Computed values

- uncovered (0001) face of ruthenium, surface Ru atom (bonded to 9 Ru, and to Cl of the adsorbate; level with the adsorbate-free surface's top heavy atom; one of 3 alike) beside reacted AlMe2Cl (split into CH3Al (on Ru), CH3 (on Ru) and Cl (on Ru)), coverage 0.99 per nm²: r2SCAN on r2SCAN+rVV10 geometries (remark: other products may be lower) ground-state Bader charge of Ru 0.07 e, final-state Bader charge of Ru, including the core-hole charge -0.20 e